Calculated properties

GGA-PBEsol gives FePd2Ni6 (C2/m) a lowest optical phonon at the zone centre (negative if imaginary) of 137.1 cm⁻¹.

GGA-PBEsol gives V$_{4}$W$_{3}$Mn (#123) a lowest optical phonon at the zone centre (negative if imaginary) of 62.04 cm⁻¹.

SevenNet-0 (machine-learned potential) predicts that Rh$_{4}$PdAl$_{5}$ (#123) has a lowest optical phonon at the zone centre (negative if imaginary) of 56.50 cm⁻¹.

PET-MAD-S 1.6 (machine-learned potential) predicts that BaAuIn$_{2}$Si (#107) has a lowest optical phonon at the zone centre (negative if imaginary) of 69.28 cm⁻¹.

PET-OMAD-S (machine-learned potential) predicts that ordered Cs$_{0.5}$Rb$_{0.5}$ZnP (#164) has a lowest optical phonon at the zone centre (negative if imaginary) of 49.82 cm⁻¹.

GGA-PBEsol gives TaNb2Al (P4/mmm) a lowest optical phonon at the zone centre (negative if imaginary) of 144.1 cm⁻¹.

PET-MAD-S 1.6 (machine-learned potential) predicts that TiNbMo$_{2}$ (#225) has a lowest optical phonon at the zone centre (negative if imaginary) of 151.6 cm⁻¹.

GGA-PBEsol predicts that Ag3Cu4 (Cm) has a lowest optical phonon at the zone centre (negative if imaginary) of 81.74 cm⁻¹.